DFT results

Within LAK on r2SCAN geometries, an In atom (neighbours O at 2.07, 2.08, 2.28 and 2.40 Å; H at 1.81 Å; nearest metal Ga at 3.05 Å; 1.81 Å from the defect) at an O vacancy holding one H (charge +1; as H on metal; the missing O was bonded to 3 In and 1 Ga; nearest metals In at 1.9 Å, In at 2.5 Å, In at 2.6 Å, Ga at 2.7 Å and Zn at 3.0 Å) in amorphous oxide with a metal composition of In:Ga:Zn = 1:2:1 (remark: such values missed their lab check, which had only other elements; a learned potential made the glass; includes a lasting rearrangement of the glass) is found to have a quadrupole coupling C_Q of ¹¹⁵In of 244 MHz and a field-gradient asymmetry η of 0.20.

Within PW6B95-D3(BJ)//ωB97X-D3(BJ), the reactant complex (RC) for the insertion reaction HfCl4 + SiCl2 → Hf(SiCl3)Cl3 in the gas phase (multiplicity: singlet) (remark: not checked against measurements) is found to have an enthalpy at 298 K relative to the separated reactants of -76.8 kJ/mol.

interstitial fluorine in low-density amorphous InGaZnO4 (5.24 g/cm³) (fluoride site at q = -1, bond lengths F–Zn 1.94 Å and F–Ga 2.02 Å, EF at the CBM, referenced to ½F2) was studied in hybrid DFT (HSE06) (remark: a learned potential made the glass; not checked against measurements; one site in one model; includes a lasting rearrangement of the glass), where its formation energy (charge -1) equals -3.19 eV.

the gas-phase reaction As(NiPr2)3 → As(NiPr2)2 + NiPr2 was studied in a collision-limit estimate on ωB97M(2)//PBE0-D3(BJ) (remark: not checked against measurements), where its log10 of an upper bound on the high-pressure rate constant in s⁻¹ (200 °C) equals -0.7, its log10 of an upper bound on the high-pressure rate constant in s⁻¹ (300 °C) equals 3.3 and its log10 of an upper bound on the high-pressure rate constant in s⁻¹ (400 °C) equals 6.0.

Within r2SCAN molecular dynamics, a primary knock-on silicon atom in ordered Si0.5Ge0.5 (F-43m) (single 18.8 eV recoil event, 4 Ge nearest neighbours, 144-atom supercell at 0 K, initial velocity ~3° from [100] and 53° from the vector to one of those neighbours, aimed to miss the Ge atom 4.2 Å ahead by 1.8 Å) is found to have a kinetic energy of the struck atom (at 416.15 fs) of 0.34 eV and a kinetic energy of the struck atom (at 622.75 fs) of 0.70 eV.

Within hybrid DFT (HSE06), S on the O site in m-HfO2 (charge +3, spin 1/2, on the O site with 3 Hf at a mean 2.08 Å, about C1 symmetry, nucleus: O with 1 S at 1.98 Å and 3 Hf at 2.12 to 2.20 Å, 1.98 Å from the atom with the most spin) (remark: this charge is never the stable one) is found to have an isotropic ¹⁷O hyperfine coupling a of -39.4 MHz, an axial ¹⁷O hyperfine coupling b (A∥ = a + 2b) of -24.0 MHz, a quadrupole coupling eQVzz/h of ¹⁷O of -4.75 MHz, a field-gradient asymmetry η of 0.14, a net spin on the atom (in its Voronoi cell) of 0.146 electrons and a net s spin on the atom (in its PAW sphere) of 0.005 electrons.

Within r2SCAN+rVV10, the reaction HfCp2Me2 → Hf(C5H5)Me2* + C5H5* (HfCp2Me2 = bis(cyclopentadienyl)dimethylhafnium) on bare (111) face of copper (cell footprint 0.88 nm²) (remark: crowded by its periodic images) is found to have a Bader charge of the reacting Cu atom at the transition state of 0.07 e and a Bader charge of the reacting Hf atom at the transition state of 2.16 e.

Within RPBE ΔSCF on r2SCAN+rVV10 geometries, a Si atom (in H6NSi3; bonded to 2 H and N, and to 2 Mo of the surface; one of 3 alike) of reacted trisilylamine (split into H7NSi3 (on Mo) and 2 × H (on Mo)) on adsorbate-free Mo (110) facet (surface coverage 0.89 nm⁻²) (remark: its lab check passed, but had no case like this; other products may be lower) is found to have a core-level Si 2p3/2 binding energy (from the Fermi level, calibrated to one measured line) of 100.10 eV.

Within r2SCAN-D4//ωB97X-D3(BJ), the product complex of the gas-phase protolysis IrCp(CO)2 + CH3OH → Ir(CH3O)(CO)2 + CpH (multiplicity: singlet) (remark: not checked against measurements) is found to have an enthalpy at 298 K relative to the separated reactants of 35.6 kJ/mol.

Hf_Si-V_Si pair in HfSi2 (Cmcm) was studied in PBEsol + transition-state theory with r2SCAN vibrations (remark: the same calculation in r2SCAN missed its lab check on diffusion in compounds), where its log10 of the defect's own diffusion coefficient in cm²/s at 300 °C (along c) equals -13.3.

Within RPBE//r2SCAN+rVV10, the reaction H* + H* → H2(g) (recombinative desorption) at neighbouring atoms of two dimers in one row (Ge-H and Ge-H) on H:Ge(001)-2×1 with one Sb atom paired with the first atom in its dimer (bare Sb (no H), cell area 2.56 nm²) (remark: not checked against measurements) is found to have a reaction energy (to the separated products) of 1.01 eV, a reaction energy (to the adsorbed products, before desorption) of 1.04 eV and a desorption energy of the gaseous product of -0.03 eV.

The reaction Sb (adatom) + As (top layer) → Sb (top layer) + As (adatom) (incorporation of an adatom) on clean Si(001)-2×1, with its top layer of As (2.36 nm² cell) was studied in HSE06-D3(BJ)//r2SCAN+rVV10 (remark: not checked against measurements), where its incorporation energy (negative if favourable) equals 0.34 eV.

Within transition-state theory on rev-vdW-DF2//r2SCAN+rVV10, the reaction Ge-H* + GeH4 → Ge-GeH3* + H2 on Ge(100) (2×1) reconstructed surface with every dimer atom capped by one H (surface cell area 1.28 nm², p = 10 Pa) (remark: this method missed its lab check on sticking probabilities; other bonds change too) is found to have a log10 of the net rate per site in s⁻¹, ignoring competing reactions (150 °C) of -14.6, a log10 of the net rate per site in s⁻¹, ignoring competing reactions (250 °C) of -11.4, a log10 of the net rate per site in s⁻¹, ignoring competing reactions (350 °C) of -9.2 and a log10 of the net rate per site in s⁻¹, ignoring competing reactions (450 °C) of -7.6.

Within r2SCAN+rVV10, a single Pt adatom on Pt(111) with 3% in-plane biaxial compression (remark: not checked against measurements; the program warned about an electronic state) is found to have a hopping diffusion barrier in the easiest direction of 0.287 eV.

Within r2SCAN+rVV10, one Na atom on free-standing monolayer 1H-MoS2 with O substituting both S atoms of one column (adatom at its binding site) is found to have a Bader charge of Na of 0.92 e, a shortest Na-O distance of 2.19 Å and a shortest Na-S distance of 2.88 Å.

A Zn atom (bonded to 4 O at 1.87 to 2.11 Å) in gallium zinc oxide (amorphous, 1 Ga per 5 Zn) (melt-quench model no. 2, without defects) was studied in DFT (r2SCAN) (remark: such values missed their lab check; a learned potential made the glass; the sign means little, as η is near 1), where its quadrupole coupling C_Q of ⁶⁷Zn equals 22.6 MHz and its field-gradient asymmetry η equals 0.93.